DFT results

According to r²SCAN with HSE06 band edges, a substitutional lithium impurity at the zinc site (Li_{Zn}) in LaYZn2As2O2 (space group P4mm) (growth conditions giving the lowest defect formation energy) has a defect formation energy at mid-gap of -0.21 eV. At the r²SCAN with HSE06 band edges level, a germanium antisite on the silicon site (Ge_{Si}) in GeSiO4 (space group P3_121) (growth conditions giving the lowest defect formation energy) (remark: further charges may be stable) shows a defect formation energy at mid-gap of 0.31 eV. At the r²SCAN with HSE06 band edges level, a substitutional carbon impurity at the arsenic site (C_{As}) in Zn2Sn2AsP3 (space group C2) (growth conditions giving the lowest defect formation energy) shows a defect formation energy at mid-gap of 2.33 eV. At the r²SCAN+rVV10 with HSE06 band edges level, a substitutional antimony impurity at the tellurium site (Sb_{Te}) in BiGeTe3 (space group P-31m) (growth conditions giving the lowest defect formation energy) shows a defect formation energy at mid-gap of 0.53 eV.